Q: What does r²SCAN+rVV10 give for MeSH adsorbed on bare Mo(110) (coverage 0.89 per nm², intact) (remark: at best metastable, as a reacted form is lower in r2SCAN+rVV10)?
A: The adsorbate charge state from Bader charge analysis (net charge, electron gain negative) is -0.20 e and the change in work function on adsorption (ΔΦ) is -0.83 eV.

Task: estimate the PBE0-D3(BJ) result for the gas-phase reaction TaEtCl4 → TaHCl4 + C2H4 (remark: not checked against measurements; the saddle lies below the separated products).
Answer: enthalpy of activation, ΔH‡, at T = 298 K for one step 111.0 kJ/mol and one-step entropy change on activation at 298 K and 1 bar -16 J/(mol K)